bare TiN(100) surface, surface Ti atom (bonded to 5 N, and to Cl of the adsorbate; level with the adsorbate-free surface's top heavy atom; one of 3 alike) beside intact adsorbed InCl3, 0.86 nm⁻² coverage / r2SCAN ΔSCF on r2SCAN+rVV10 geometries (remark: its lab check passed, but had no case like this; partly dissociated, with a bond stretched by over 18%; its calibration, in a metal, may not carry over) / core-level Ti 2p3/2 binding energy (from the Fermi level, calibrated to one measured line): 455.12 eV
bare C54-TiSi2(001), surface Ti atom (bonded to 8 Si, and to Cl and W of the adsorbate; level with the adsorbate-free surface's top heavy atom; one of 2 alike) beside reacted WCl6 (split into Cl3W (on Si and Ti) and 3 × Cl (on Ti)), coverage 0.64 per nm² / r2SCAN ΔSCF on r2SCAN+rVV10 geometries (remark: its lab check passed, but had no case like this; the thin slab distorts; the surface is metastable, as it has a lower form; its calibration, in a metal, may not carry over; other products may be lower) / core-level Ti 2p3/2 binding energy (from the Fermi level, calibrated to one measured line): 453.99 eV
pristine (101) facet of anatase TiO2, surface Ti atom (bonded to 5 O, and to F of the adsorbate; 0.8 Å below the adsorbate-free surface's top heavy atom) beside intact adsorbed CHF3, 0.86 nm⁻² coverage / PBEsol ΔSCF on r2SCAN+rVV10 geometries (remark: its lab check passed, but had no case like this; its calibration, in a metal, may not carry over; less sure for a transition metal in a compound) / core-level Ti 2p3/2 binding energy (from the vacuum level of the adsorbate-free surface, calibrated to one measured line): 462.96 eV